Calculated properties

Compound, System, Theory, Remark, C_Q (e²qQ/h) of ¹⁷O [MHz], Quadrupolar asymmetry parameter η_Q
low-density amorphous structure of InGaZnO₄ at 4.75 grams per cubic centimetre, "O atom (bonded to 2 In and 1 Zn; 2.99 Å from the defect) at an O vacancy holding one H (charge -1; as H on metal; the missing O was bonded to 2 In and 1 Ga; nearest metals Ga at 1.8 Å, In at 2.2 Å, Zn at 2.7 Å, Ga at 3.0 Å and In at 3.2 Å)", DFT (r2SCAN), "such values missed their lab check; a learned potential made the glass; it may ionize in a larger cell; metals trap two of the electrons, and in HSE06 such forms are almost never as stable as charge +1", 5.53, 0.12